First-principles data

## corundum-type gallium(III) oxide, B-on-Ga substitution, charge +4, B relaxed off the site
r²SCAN results
distance of the boron atom from its nominal lattice position: 0.97 Å

## wurtzite gallium nitride (P63mc), B-on-N substitution, charge -1, 1 unpaired electron
r²SCAN results
distance of the boron atom from its nominal lattice position: 0.02 Å